Relaxed structures from a DFT study of a Si vacancy near the interface of HfO2/SiO2 on Si0.75Ge0.25(001) strained to Si

They can include metastable forms and reference structures, such as a clean host or a free molecule. Learned potentials proposed many of the starting structures, and made any amorphous part.

A periodic cell (Ge44H8Hf66O260Si199, charge +1, net moment 1 μB), relaxed in HSE06:
577
Lattice="10.8885 10.8885 0 -10.8885 10.8885 0 1.0626 -0.3853 38.1647" pbc="T T T"
O 2.807 2.811 0.105
O 2.88 13.647 0.1
O -2.517 8.123 0.187
Si -1.399 9.291 0.23
Si -6.854 14.761 0.223
Si 4.074 14.752 0.231
O -2.553 19.027 0.155
Si -1.392 20.162 0.206
Si 1.582 1.776 0.337
Si 1.999 7.062 0.292
Si -6.774 9.417 0.331
Si 4.085 9.381 0.291
Si 1.626 12.639 0.327
Si 2.047 17.965 0.299
Si -3.664 17.876 0.403
Si -1.759 3.579 0.505
Si -3.688 7.054 0.476
Si -3.351 12.709 0.481
Si 7.502 12.682 0.505
Si -1.713 14.474 0.489
Si 0.265 8.155 1.524
Ge 2.845 10.943 1.548
Si 0.279 19.037 1.5
Ge 5.604 8.172 1.641
Si 8.519 10.93 1.643
Ge -8.048 10.956 1.583
Si -5.174 13.68 1.613
Si 5.689 13.661 1.63
Si 3.11 16.409 1.643
Si 3.071 5.511 1.655
Si -2.378 10.97 1.681
Ge -2.555 16.287 1.73
Ge 0.044 2.757 1.796
Ge -2.605 5.393 1.759
Ge -5.255 8.34 1.804
Ge 0.111 13.673 1.754
Si -1.093 6.81 2.945
Si -6.575 12.306 2.887
Si 4.312 12.25 2.942
Ge 1.574 4.193 2.986
Si -9.362 9.525 2.994
Si 1.546 9.522 2.983
Ge 7.027 9.605 2.979
Ge 1.596 15.115 3.002
Si -1.045 17.677 2.953
Si -6.528 6.828 3.133
Si 4.354 6.791 3.12
Si -3.943 14.994 3.127
Si -1.13 1.277 3.192
Si -3.977 4.088 3.16
Ge -3.926 9.913 3.212
Si -1.06 12.198 3.152
Ge -2.469 19.029 4.34
Si -2.548 2.701 4.438
Si 0.184 5.496 4.449
Si -7.972 8.195 4.386
Ge -2.509 8.204 4.383
Si 2.928 8.186 4.375
Si 5.618 10.917 4.381
Ge -7.919 13.58 4.406
Si -2.528 13.571 4.371
Ge 2.951 13.613 4.356
Si 0.204 16.377 4.432
Si -5.238 5.472 4.535
Si -10.635 10.828 4.484
Si 0.28 10.838 4.474
Si -5.223 16.338 4.522
Ge -3.963 12.05 5.552
Si 1.592 6.819 5.742
Si -1.16 4.074 5.787
Si -3.845 6.824 5.837
Si -6.638 9.493 5.845
Si -1.092 9.484 5.783
Si 4.296 9.531 5.772
Si -9.304 12.222 5.819
Si 1.609 12.243 5.802
Si 6.974 12.24 5.76
Si -6.589 14.952 5.804
Si -1.159 14.95 5.769
Si 4.264 14.98 5.791
Si -3.834 17.701 5.816
Si 1.561 17.724 5.763
Si -1.148 20.386 5.779
Si -5.299 13.468 7.046
Ge -2.53 10.803 7.118
Ge 8.354 10.87 7.137
Si 0.209 13.594 7.146
Si 0.211 2.713 7.163
Ge 2.918 5.44 7.161
Si -2.479 5.456 7.179
Ge 0.217 8.101 7.183
Si -5.237 8.158 7.191
Si 5.667 8.172 7.16
Si -7.94 10.896 7.189
Si 2.976 10.912 7.167
Ge 5.614 13.591 7.151
Si -2.492 16.312 7.155
Ge 2.899 16.345 7.162
Ge 0.168 19.006 7.175
Ge -3.913 14.884 8.443
Si -1.153 1.345 8.521
Ge -3.89 4.1 8.547
Si 1.544 4.078 8.548
Si 4.327 6.787 8.527
Ge 1.587 9.542 8.543
Si -1.165 12.233 8.492
Si 1.535 14.966 8.544
Si -6.58 6.777 8.556
Si -1.157 6.771 8.601
Ge -9.342 9.529 8.561
Si -3.882 9.492 8.572
Si 7.009 9.511 8.559
Si -6.582 12.234 8.557
Si 4.297 12.238 8.588
Si -1.18 17.643 8.593
Si 2.954 2.762 9.886
Si 5.628 5.389 9.887
Si -2.525 8.145 9.949
Si 8.354 8.148 9.934
Si -5.198 10.889 9.925
Si 0.133 10.853 9.887
Si 5.692 10.891 9.932
Si 11.02 10.866 9.917
Ge -2.542 13.544 9.927
Si 2.94 13.654 9.896
Si 0.2 16.305 9.945
Si 0.21 5.417 9.953
Ge -7.928 8.143 9.958
Ge 2.977 8.139 9.951
Ge 8.361 13.562 9.95
Si 5.625 16.324 9.955
Si 1.555 1.363 11.116
Si 1.538 12.251 11.11
Si 6.976 6.768 11.24
Si -1.184 4.085 11.284
Si 4.307 4.079 11.34
Si -3.908 6.796 11.284
Si 1.566 6.779 11.321
Si -6.515 9.532 11.279
Si -1.196 9.515 11.344
Si 4.378 9.529 11.279
Si 9.684 9.511 11.347
Si -1.2 14.968 11.264
Si 1.555 17.663 11.325
Si -3.89 12.197 11.391
Si 7 12.204 11.395
Si 4.299 14.968 11.358
Ge 0.175 2.626 12.536
Ge -7.934 10.964 12.499
Ge 2.947 10.96 12.49
Ge 0.156 13.509 12.527
Ge -2.562 5.443 12.69
Si 2.981 5.505 12.692
Ge 5.684 8.138 12.723
Ge -5.205 8.164 12.744
Si 0.205 8.15 12.671
Ge -2.569 16.329 12.674
Si 2.972 16.395 12.702
Si 0.2 19.039 12.674
Si -2.555 10.831 12.794
Si 8.332 10.832 12.794
Si -5.232 13.59 12.752
Si 5.655 13.59 12.76
Ge 1.566 4.047 13.871
Si -9.249 9.563 13.864
Si 1.637 9.563 13.862
Ge 1.552 14.929 13.865
Si -1.151 6.822 14.065
Si -6.607 12.194 14.063
Si -1.127 12.174 14.056
Si 4.275 12.189 14.059
Si 9.767 12.173 14.053
Si -3.915 14.963 14.146
Si -1.159 17.705 14.056
Si 4.232 6.885 14.176
Si 6.975 14.962 14.155
Si 4.231 17.779 14.181
Ge -3.856 9.491 14.344
Ge 7.031 9.476 14.326
Si 2.636 2.476 15.226
Si 0.021 5.181 15.214
Si 2.628 13.361 15.221
Si 0.011 16.066 15.209
Si 0.545 0.148 15.288
Si -2.184 2.935 15.309
Si -7.636 8.75 15.343
Si 3.25 8.744 15.337
Si 0.542 11.034 15.287
Si -2.192 13.825 15.308
Si -5.05 5.735 15.445
Si 5.837 5.73 15.444
Si -5.836 10.396 15.382
Si 5.051 10.385 15.367
Si -2.634 7.801 15.627
Si 8.251 7.795 15.622
O 1.56 1.351 15.715
O 1.555 12.238 15.717
O -1.08 4.071 15.764
O -1.09 14.96 15.765
O -3.821 6.718 15.874
O 7.064 6.714 15.876
H 0.781 5.785 16.326
H 0.775 16.676 16.316
O 3.052 3.272 16.572
O -2.727 13.062 16.647
O 8.174 13.058 16.65
O 3.047 14.163 16.564
O 0.303 10.217 16.69
O 0.305 21.111 16.692
O 2.478 8.634 16.81
H -5.592 10.826 16.788
H 5.308 10.809 16.772
O 2.478 19.525 16.814
O 5.118 5.378 16.86
O 5.116 16.277 16.862
O -1.987 8.046 17.116
O -1.986 18.932 17.109
Si 1.28 9.344 17.669
Si 1.279 20.236 17.672
O -4.413 14.418 18.041
O 6.482 14.426 18.024
Si 2.586 3.36 18.118
Si -3.029 13.587 18.149
Si 7.862 13.589 18.147
Si 2.586 14.248 18.111
O 1.069 3.967 18.231
O -0.846 5.895 18.159
O 1.07 14.856 18.228
O -0.845 16.784 18.158
Si 5.314 4.628 18.27
Si 5.316 15.517 18.266
Si -1.095 7.481 18.359
O 0.337 8.23 18.362
Si -1.096 18.37 18.356
O 0.334 19.122 18.361
O -1.662 3.456 18.626
O -1.663 14.345 18.622
O -8.225 12.774 18.742
O 2.661 12.772 18.733
O 3.826 4.194 18.776
Si -0.386 4.473 18.805
O 1.959 10.249 18.823
O -8.931 10.251 18.826
O 3.83 15.076 18.769
Si -0.387 15.36 18.803
O -3.428 12.375 19.112
O 7.45 12.385 19.116
O -4.947 5.546 19.443
O 5.941 5.551 19.442
Si -8.837 11.627 19.68
Si 2.052 11.627 19.675
O -1.866 7.734 19.787
O -1.869 18.622 19.783
O 0.547 1.244 20.044
O 0.548 12.131 20.042
O -4.235 10.067 20.13
O 6.651 10.071 20.13
O -0.179 4.704 20.376
Si -3.368 11.426 20.406
Si 7.517 11.43 20.406
O -0.18 15.59 20.374
O -1.777 11.133 20.608
O 9.109 11.139 20.603
Si -4.518 5.177 20.963
O -7.977 11.454 21.027
O 2.913 11.456 21.023
Si -4.518 16.068 20.962
Si -0.514 1.019 21.214
O -3.077 4.524 21.246
Si -0.511 11.905 21.214
O -3.078 15.414 21.244
Si -1.697 7.977 21.385
Si -1.698 18.865 21.381
Hf -4.902 8.789 21.456
Hf 5.986 8.791 21.456
O -5.625 15.047 21.595
O 5.264 15.045 21.597
O -4.526 6.651 21.658
O 6.363 6.653 21.657
O 3.236 5.758 21.833
O -0.539 8.937 21.775
O -3.834 12.093 21.791
O 7.054 12.094 21.793
O 3.236 16.646 21.832
O -0.538 19.826 21.769
Hf -1.188 4.453 21.989
O -6.746 8.226 22.041
O 4.143 8.226 22.04
Hf -1.189 15.341 21.987
O -0.867 2.404 22.055
O -0.866 13.291 22.054
O -1.582 6.564 22.229
O -3.047 8.547 22.194
O 7.843 8.548 22.192
O -1.582 17.453 22.226
O 2.841 3.146 22.331
O 1.548 7.704 22.314
O 2.84 14.034 22.33
O 1.547 18.592 22.312
Si 3.874 4.368 22.357
Si 3.874 15.256 22.357
O 0.139 0.271 22.496
Si 3.007 7.188 22.534
O 0.145 11.16 22.496
Si 3.007 18.076 22.533
O -5.482 10.252 22.736
O 5.407 10.253 22.738
Hf -7.766 11.923 22.937
Hf 3.123 11.923 22.933
O 0.376 4.802 23.31
Hf 0.69 9.233 23.292
O 0.375 15.688 23.309
Hf 0.688 20.121 23.289
O -8.305 9.956 23.445
O 2.586 9.958 23.444
Hf -3.323 6.629 23.484
Hf -3.323 17.519 23.482
Hf -4.321 11.734 23.682
Hf 6.567 11.734 23.684
O -6.009 12.822 23.731
O 4.878 12.821 23.732
O 1.571 1.819 23.88
O 1.573 12.707 23.88
O 3.829 4.598 24.011
O -4.431 5.006 23.989
O 3.828 15.486 24.011
O -4.431 15.896 23.987
Hf -0.465 1.542 24.11
O -2.046 4.861 24.107
Hf -0.463 12.43 24.11
O -2.047 15.75 24.104
O 3.339 7.21 24.206
O -5.02 7.604 24.203
O 5.87 7.606 24.203
O -2.494 12.87 24.161
O 8.393 12.871 24.162
O 3.338 18.098 24.206
Hf 1.831 3.829 24.337
Hf -6.455 9.191 24.286
Hf 4.434 9.192 24.288
Hf 1.83 14.717 24.337
O 0.562 7.827 24.823
O 0.561 18.716 24.821
Hf -0.476 6.031 24.889
O -2.174 7.436 24.941
O -0.257 10.611 24.896
O 10.63 10.613 24.897
Hf -0.476 16.92 24.887
O -2.174 18.325 24.939
O -4.683 10.154 25.055
O 6.207 10.155 25.056
Hf 5.029 5.917 25.151
O -7.191 11.222 25.226
O 3.699 11.22 25.229
Hf -3.402 14.494 25.175
Hf 7.487 14.494 25.178
Hf 5.029 16.805 25.152
O 0.103 3.063 25.42
O 0.104 13.95 25.419
O 1.363 5.482 25.616
O 1.363 16.372 25.614
O -4.327 12.565 25.685
O 6.562 12.566 25.686
Hf -6.364 13.078 25.863
Hf 4.524 13.077 25.864
O 2.7 3.007 26.053
O 2.701 13.895 26.054
O -5.316 14.896 26.094
O 5.572 14.896 26.096
Hf 2.143 7.315 26.172
O -7.193 8.774 26.184
O 3.696 8.772 26.186
Hf 2.143 18.205 26.169
O -4.204 6.271 26.492
O 6.684 6.271 26.49
O 3.742 6.025 26.671
O -2.289 9.766 26.678
O 8.598 9.768 26.679
O 3.741 16.915 26.67
O -1.112 5.998 26.767
O -1.114 16.885 26.764
Hf -2.598 7.58 26.94
Hf 8.29 7.581 26.939
Hf -0.37 10.426 26.949
Hf 10.516 10.43 26.949
Hf -4.071 10.644 26.913
Hf 6.816 10.645 26.915
O 1.446 0.775 27.023
O 1.272 9.12 27.035
O 1.447 11.66 27.022
O 1.269 20.011 27.032
O -2.915 3.754 27.074
Hf -7.88 10.472 27.067
Hf 3.01 10.47 27.07
O -2.915 14.642 27.07
O -0.97 1.458 27.208
O -0.969 12.342 27.206
Hf 0.925 2.712 27.32
Hf 0.928 13.599 27.32
O -6.211 11.791 27.507
O 4.68 11.791 27.509
O -4.391 8.826 27.727
O 6.497 8.823 27.723
Hf -4.388 4.921 28.058
Hf -4.389 15.809 28.056
O 1.924 6.894 28.228
O -0.922 7.935 28.18
O 1.927 17.787 28.226
O -0.923 18.821 28.177
O -3.641 12.029 28.341
O 7.25 12.032 28.343
O -0.514 3.917 28.369
O -0.513 14.802 28.361
O 2.231 3.781 28.485
Hf -2.028 13.387 28.536
Hf 8.862 13.389 28.544
O 2.232 14.674 28.482
O -5.992 14.574 28.632
O 4.899 14.573 28.637
Hf 3.368 5.465 28.653
O -2.871 6.174 28.707
Hf 3.368 16.359 28.653
O -2.873 17.062 28.705
Hf -0.939 5.863 28.905
Hf -0.941 16.748 28.901
O -5.683 6.403 29.008
O 5.205 6.398 29.009
O -8.125 9.713 29.031
O 2.765 9.711 29.033
O -0.274 10.327 29.032
O 10.609 10.326 29.031
Hf 0.824 8.51 29.138
Hf 0.822 19.4 29.133
Hf -5.308 12.771 29.358
Hf 5.586 12.772 29.36
O 0.904 1.87 29.525
O 0.916 12.758 29.522
Hf -5.13 8.337 29.553
Hf 5.763 8.334 29.552
O -3.602 14.354 29.569
O 7.289 14.36 29.574
O -5.5 10.488 29.81
O 5.394 10.482 29.806
O -7.172 12.401 30.062
O 3.725 12.396 30.064
O 0.161 6.944 30.28
O 0.164 17.829 30.273
Hf 2.338 2.971 30.369
O -1.631 12.758 30.427
O 9.251 12.757 30.433
Hf 2.352 13.86 30.363
O 2.874 5.108 30.538
O -3.523 8.211 30.544
O 7.375 8.223 30.537
O 2.886 15.997 30.54
Hf -7.296 10.369 30.68
Hf 3.6 10.364 30.68
Hf -0.002 11.375 30.739
Hf 10.877 11.374 30.74
O -1.356 4.641 30.94
O -1.352 15.533 30.918
O 0.902 9.361 31.046
O 0.902 20.248 31.042
O -6.482 8.49 31.065
O 4.41 8.483 31.063
O -5.041 13.379 31.405
O 5.852 13.384 31.409
Hf -2.967 14.127 31.553
Hf 7.917 14.136 31.562
O 1.934 0.852 31.761
O 1.053 3.689 31.843
O 1.943 11.736 31.763
O 1.062 14.575 31.826
Si -3.182 8.411 32.106
Si 7.711 8.419 32.101
Si -0.307 15.381 32.128
O 3.506 3.394 32.224
Si -0.313 4.501 32.153
O 3.509 14.28 32.226
O -3.819 15.811 32.246
O -3.812 4.925 32.283
Hf 0.264 7.872 32.304
Hf 0.269 18.753 32.294
O 2.395 7.22 32.426
O -1.723 7.855 32.369
O -1.012 10.983 32.436
O 9.878 10.985 32.443
O 2.395 18.103 32.422
O -1.719 18.747 32.364
O -3.43 9.957 32.482
O 7.462 9.963 32.484
Hf 2.51 5.193 32.614
Hf 2.513 16.078 32.617
Si -6.066 13.487 32.669
Si 4.828 13.49 32.675
O 0.351 5.823 32.783
O -3.074 12.599 32.8
O 7.825 12.608 32.809
O 0.35 16.699 32.774
O -4.382 7.596 32.933
O 6.508 7.596 32.917
O -7.688 9.847 32.867
O 3.214 9.843 32.864
O -6.65 12.015 33.049
O 4.25 12.013 33.049
O 4.733 5.957 33.111
Hf -6.837 7.961 33.12
Hf 4.056 7.957 33.122
Si -2.479 11.137 33.081
Si 8.411 11.142 33.089
Si -8.158 11.37 33.149
Si 2.744 11.365 33.148
O 4.73 16.849 33.118
Si 6.381 5.946 33.249
O -1.109 14.47 33.24
O -1.114 3.62 33.289
Si -4.513 5.949 33.278
O -5.461 14.194 34.01
O 5.431 14.2 34.014
O 0.287 8.711 34.11
O 0.309 19.594 34.097
O 1.903 0.808 34.461
O 1.924 11.676 34.467
O 2.43 5.205 34.58
O 2.441 16.098 34.583
O -3.724 5.863 34.708
O -2.62 10.951 34.707
O 8.264 10.951 34.713
O -3.695 16.735 34.662
Si -0.918 3.453 34.938
Si -0.898 14.318 34.893
O 3.417 7.612 34.986
O 3.417 18.515 34.983
O 0.626 13.77 35.247
O 0.616 2.908 35.279
O -1.633 7.466 35.447
O -2.084 13.385 35.434
O -1.254 15.791 35.44
O -1.617 18.348 35.415
O 3.488 2.528 35.508
O -1.314 4.904 35.529
Si -0.137 8.137 35.544
O 3.491 13.426 35.503
O 8.804 13.375 35.459
Si -5.776 13.667 35.529
Si 5.116 13.675 35.537
Si -0.121 19.018 35.527
Si 1.949 1.967 35.598
Si 2.438 6.453 35.598
Si 1.963 12.844 35.594
Si -2.395 16.945 35.618
Si 2.45 17.347 35.599
Si -2.438 6.083 35.683
Si -3.073 12.124 35.713
Si 7.806 12.118 35.725
O -4.685 12.45 35.674
O 6.197 12.449 35.672
O 0.938 6.989 35.908
O 0.945 17.867 35.904
O -0.081 9.213 36.801
O -5.442 14.652 36.795
O 5.46 14.664 36.794
O -0.067 20.092 36.781
O 1.867 1.252 37.055
O 2.842 5.867 37.069
O 1.884 12.139 37.052
O 2.876 16.784 37.069
O -3.014 16.876 37.12
O -3.082 6.087 37.185
H 5.801 9.56 37.247
O 8.106 11.65 37.236
O -2.756 11.66 37.223
H -5.047 9.608 37.299
H -0.158 14.539 37.342
H -0.163 3.639 37.373
O -6.782 7.904 38.016
O 4.029 7.901 37.995
